DFT results

SrPtAl<sub>6</sub> in P4/mmm
functional: r2SCAN
elastic stiffness constant C<sub>11</sub>: 157 GPa
elastic stiffness constant C<sub>12</sub>: 30.8 GPa
elastic stiffness constant C<sub>13</sub>: 57.3 GPa
elastic stiffness constant C<sub>33</sub>: 142 GPa
elastic stiffness constant C<sub>44</sub>: 51.1 GPa
elastic stiffness constant C<sub>66</sub>: 39.3 GPa

Cs3Mg2PaS6 in C2/m
functional: r²SCAN+rVV10
nearest-neighbour bond length d(Pa–S): 2.66 Å
nearest-neighbour bond length d(Mg–S): 2.67 Å
nearest-neighbour bond length d(Cs–S): 3.42 Å

C<sub>14</sub>H<sub>14</sub>N<sub>4</sub> in P-1
functional: r²SCAN+rVV10
nearest-neighbour bond length d(C–H): 1.08 Å
nearest-neighbour bond length d(C–N): 1.27 Å
shortest C–C bond length: 1.39 Å

La<sub>4</sub>Co<sub>2</sub>Sn<sub>5</sub> in C2/m
functional: r2SCAN
lanthanum 5d density of states at the Fermi energy per eV per lanthanum atom: 0.40
lanthanum 4f density of states at the Fermi energy per eV per lanthanum atom: 0.051
cobalt 3d density of states at the Fermi energy per eV per cobalt atom: 0.47
tin 5s density of states at the Fermi energy per eV per tin atom: 0.013
tin 5p density of states at the Fermi energy per eV per tin atom: 0.14